Relaxed structures from a DFT study of COOH adsorbed on Ru(0001) precovered with 11.8 F per nm²

They can include metastable forms and reference structures, such as a clean host or a free molecule. Learned potentials proposed many of the starting structures, and made any amorphous part.

A slab (CF12HO2Ru64), relaxed in rev-vdW-DF2 with the first 32 atoms held:
80
Lattice="10.8425 0 0 -5.4212 9.3898 0 0 0 22.5" pbc="T T F"
Ru 0 1.565 6
Ru 2.711 1.565 6
Ru 5.421 1.565 6
Ru 8.132 1.565 6
Ru -1.355 3.912 6
Ru 1.355 3.912 6
Ru 4.066 3.912 6
Ru 6.777 3.912 6
Ru -2.711 6.26 6
Ru 0 6.26 6
Ru 2.711 6.26 6
Ru 5.421 6.26 6
Ru -4.066 8.607 6
Ru -1.355 8.607 6
Ru 1.355 8.607 6
Ru 4.066 8.607 6
Ru 1.355 0.783 8.138
Ru 4.066 0.783 8.138
Ru 6.777 0.783 8.138
Ru 9.487 0.783 8.138
Ru 0 3.13 8.138
Ru 2.711 3.13 8.138
Ru 5.421 3.13 8.138
Ru 8.132 3.13 8.138
Ru -1.355 5.477 8.138
Ru 1.355 5.477 8.138
Ru 4.066 5.477 8.138
Ru 6.777 5.477 8.138
Ru -2.711 7.825 8.138
Ru 0 7.825 8.138
Ru 2.711 7.825 8.138
Ru 5.421 7.825 8.138
Ru 1.351 8.611 10.236
Ru 4.077 8.623 10.232
Ru 0.002 1.568 10.309
Ru 2.715 1.557 10.29
Ru 5.429 1.565 10.291
Ru 8.142 1.564 10.266
Ru -1.35 3.909 10.28
Ru 1.337 3.911 10.28
Ru 4.072 3.909 10.254
Ru 6.78 3.915 10.275
Ru -2.702 6.263 10.316
Ru -0.004 6.253 10.268
Ru 2.71 6.257 10.251
Ru 5.427 6.264 10.254
Ru -4.062 8.61 10.268
Ru -1.363 8.616 10.274
Ru 6.81 0.734 12.322
Ru 9.446 0.724 12.342
Ru 5.401 3.123 12.331
Ru 8.102 3.106 12.335
Ru 2.712 3.199 12.307
Ru 6.689 5.444 12.331
Ru 1.402 5.543 12.328
Ru 4.111 5.485 12.28
Ru 0.001 7.832 12.317
Ru 2.714 7.784 12.273
Ru 5.402 7.825 12.314
Ru -2.727 7.952 12.333
Ru 1.388 0.765 12.38
Ru 4.09 0.814 12.38
Ru -0.011 3.202 12.426
Ru -1.258 5.395 12.368
F -2.673 6.294 13.723
F 0.626 1.912 13.917
F 4.748 1.995 13.969
F -0.44 4.479 14.044
F 5.332 4.923 13.952
F -2.746 9.339 13.96
F 6.818 0.665 14.209
F 7.993 3.219 14.218
F 2.695 3.428 14.186
C 2.47 7.171 14.238
F -0.262 7.826 14.206
F 5.585 7.75 14.212
F 9.38 0.568 14.278
O 1.884 6.05 14.335
H 3.285 8.686 15.031
O 2.843 7.811 15.288

A slab (CF12HO2Ru64), relaxed in rev-vdW-DF2 with the first 32 atoms held:
80
Lattice="10.8425 0 0 -5.4212 9.3898 0 0 0 22.5" pbc="T T F"
Ru 0 1.565 6
Ru 2.711 1.565 6
Ru 5.421 1.565 6
Ru 8.132 1.565 6
Ru -1.355 3.912 6
Ru 1.355 3.912 6
Ru 4.066 3.912 6
Ru 6.777 3.912 6
Ru -2.711 6.26 6
Ru 0 6.26 6
Ru 2.711 6.26 6
Ru 5.421 6.26 6
Ru -4.066 8.607 6
Ru -1.355 8.607 6
Ru 1.355 8.607 6
Ru 4.066 8.607 6
Ru 1.355 0.783 8.138
Ru 4.066 0.783 8.138
Ru 6.777 0.783 8.138
Ru 9.487 0.783 8.138
Ru 0 3.13 8.138
Ru 2.711 3.13 8.138
Ru 5.421 3.13 8.138
Ru 8.132 3.13 8.138
Ru -1.355 5.477 8.138
Ru 1.355 5.477 8.138
Ru 4.066 5.477 8.138
Ru 6.777 5.477 8.138
Ru -2.711 7.825 8.138
Ru 0 7.825 8.138
Ru 2.711 7.825 8.138
Ru 5.421 7.825 8.138
Ru 0.006 1.572 10.265
Ru 2.716 1.568 10.312
Ru 5.426 1.57 10.265
Ru 8.14 1.555 10.274
Ru -1.363 3.916 10.278
Ru 1.357 3.924 10.271
Ru 4.056 3.918 10.271
Ru 6.79 3.902 10.268
Ru 2.704 6.247 10.279
Ru -2.705 6.263 10.253
Ru 0.008 6.262 10.283
Ru 5.426 6.264 10.278
Ru -4.066 8.615 10.272
Ru -1.356 8.609 10.267
Ru 1.344 8.61 10.258
Ru 4.086 8.606 10.26
Ru 4.186 0.721 12.345
Ru 1.272 0.76 12.333
Ru 6.7 0.776 12.322
Ru 9.596 0.755 12.318
Ru -0.027 3.143 12.336
Ru 5.393 3.148 12.317
Ru 2.683 3.251 12.333
Ru 6.797 5.447 12.301
Ru -1.355 5.49 12.309
Ru 4.115 5.526 12.324
Ru -2.713 7.818 12.324
Ru 0.02 7.814 12.313
Ru 5.411 7.799 12.339
Ru 2.732 7.883 12.291
Ru 8.106 3.226 12.441
Ru 1.393 5.479 12.439
F 2.747 1.51 13.723
F 8.189 1.504 13.755
F 0.036 0.138 13.966
F 5.43 0.21 13.982
F 2.443 4.513 14.011
F 4.804 6.583 13.996
F 0.814 6.769 13.951
F 5.21 3.028 14.216
F -1.254 5.622 14.208
F -2.755 7.961 14.216
F 2.834 8.27 14.157
F -0.135 2.987 14.279
C 7.79 4.138 14.308
O 6.979 5.092 14.349
H -1.707 3.142 15.182
O 8.3 3.643 15.393

A slab (CF12HO2Ru64), relaxed in rev-vdW-DF2 with the first 32 atoms held:
80
Lattice="10.8425 0 0 -5.4212 9.3898 0 0 0 22.5" pbc="T T F"
Ru 0 1.565 6
Ru 2.711 1.565 6
Ru 5.421 1.565 6
Ru 8.132 1.565 6
Ru -1.355 3.912 6
Ru 1.355 3.912 6
Ru 4.066 3.912 6
Ru 6.777 3.912 6
Ru -2.711 6.26 6
Ru 0 6.26 6
Ru 2.711 6.26 6
Ru 5.421 6.26 6
Ru -4.066 8.607 6
Ru -1.355 8.607 6
Ru 1.355 8.607 6
Ru 4.066 8.607 6
Ru 1.355 0.783 8.138
Ru 4.066 0.783 8.138
Ru 6.777 0.783 8.138
Ru 9.487 0.783 8.138
Ru 0 3.13 8.138
Ru 2.711 3.13 8.138
Ru 5.421 3.13 8.138
Ru 8.132 3.13 8.138
Ru -1.355 5.477 8.138
Ru 1.355 5.477 8.138
Ru 4.066 5.477 8.138
Ru 6.777 5.477 8.138
Ru -2.711 7.825 8.138
Ru 0 7.825 8.138
Ru 2.711 7.825 8.138
Ru 5.421 7.825 8.138
Ru -2.697 6.259 10.247
Ru -0.002 1.565 10.269
Ru 2.712 1.567 10.269
Ru 5.427 1.568 10.258
Ru 8.15 1.573 10.264
Ru -1.36 3.903 10.27
Ru 1.357 3.91 10.316
Ru 4.064 3.914 10.26
Ru 6.792 3.9 10.272
Ru 0.008 6.268 10.273
Ru 2.708 6.263 10.274
Ru 5.418 6.266 10.252
Ru -4.061 8.605 10.258
Ru -1.355 8.602 10.285
Ru 1.356 8.592 10.291
Ru 4.072 8.606 10.291
Ru 1.36 0.773 12.328
Ru 4.083 0.773 12.315
Ru 6.778 0.826 12.305
Ru 9.484 0.776 12.349
Ru -0.078 3.085 12.322
Ru 5.389 3.126 12.296
Ru -1.355 5.481 12.325
Ru 4.072 5.484 12.317
Ru 6.785 5.459 12.275
Ru 1.347 5.59 12.331
Ru -2.736 7.784 12.319
Ru 5.454 7.792 12.321
Ru 2.817 3.076 12.351
Ru 0.007 7.835 12.411
Ru 2.731 7.846 12.366
Ru 8.114 3.171 12.488
F 1.383 3.913 13.741
F -1.342 2.421 13.962
F 4.152 2.586 13.973
F 1.313 6.991 13.957
F -0.724 9.031 13.954
F 3.416 9 13.963
F 1.367 0.933 14.217
F -1.152 5.407 14.22
F 3.929 5.411 14.207
F -2.781 7.695 14.193
F 5.505 7.701 14.195
F 6.78 0.933 14.278
C 7.122 3.865 14.25
O 6.845 5.097 14.297
H 7.047 2.139 15.034
O 7.036 3.134 15.301

A slab (CF12HO2Ru64), relaxed in rev-vdW-DF2 with the first 32 atoms held:
80
Lattice="10.8425 0 0 -5.4212 9.3898 0 0 0 22.5" pbc="T T F"
Ru 0 1.565 6
Ru 2.711 1.565 6
Ru 5.421 1.565 6
Ru 8.132 1.565 6
Ru -1.355 3.912 6
Ru 1.355 3.912 6
Ru 4.066 3.912 6
Ru 6.777 3.912 6
Ru -2.711 6.26 6
Ru 0 6.26 6
Ru 2.711 6.26 6
Ru 5.421 6.26 6
Ru -4.066 8.607 6
Ru -1.355 8.607 6
Ru 1.355 8.607 6
Ru 4.066 8.607 6
Ru 1.355 0.783 8.138
Ru 4.066 0.783 8.138
Ru 6.777 0.783 8.138
Ru 9.487 0.783 8.138
Ru 0 3.13 8.138
Ru 2.711 3.13 8.138
Ru 5.421 3.13 8.138
Ru 8.132 3.13 8.138
Ru -1.355 5.477 8.138
Ru 1.355 5.477 8.138
Ru 4.066 5.477 8.138
Ru 6.777 5.477 8.138
Ru -2.711 7.825 8.138
Ru 0 7.825 8.138
Ru 2.711 7.825 8.138
Ru 5.421 7.825 8.138
Ru -0.012 1.557 10.303
Ru 2.705 1.561 10.27
Ru 5.428 1.566 10.299
Ru 8.131 1.562 10.308
Ru -1.35 3.903 10.3
Ru 1.347 3.912 10.292
Ru 4.07 3.919 10.256
Ru 6.778 3.904 10.281
Ru -2.71 6.25 10.263
Ru 0.014 6.246 10.275
Ru 2.71 6.25 10.265
Ru 5.433 6.252 10.276
Ru -4.068 8.617 10.271
Ru -1.352 8.608 10.288
Ru 1.358 8.606 10.278
Ru 4.071 8.608 10.274
Ru 6.76 0.757 12.35
Ru 2.78 3.139 12.295
Ru 8.11 3.176 12.349
Ru -1.354 5.49 12.337
Ru 4.095 5.51 12.313
Ru 6.79 5.481 12.321
Ru -2.721 7.787 12.302
Ru -0.007 7.793 12.298
Ru 2.713 7.819 12.301
Ru 5.449 7.819 12.305
Ru 9.492 0.72 12.363
Ru 1.407 0.763 12.355
Ru 4.026 0.752 12.361
Ru 5.372 3.149 12.39
Ru 0.06 3.151 12.382
Ru 1.393 5.436 12.485
F 0.031 0.011 13.918
F 5.345 0.1 13.918
F 9.349 2.258 13.857
F 6.659 2.438 13.915
F -2.702 4.703 13.938
F -1.339 7.021 13.924
F 1.476 6.961 13.944
F 6.672 7.001 13.924
F 2.731 9.266 13.931
F 2.662 0.647 14.017
F 4.001 3.034 14.018
C 1.489 4.358 14.282
F 4.155 5.81 14.279
O 0.652 3.416 14.371
H 2.952 5.308 15.039
O 2.162 4.721 15.315
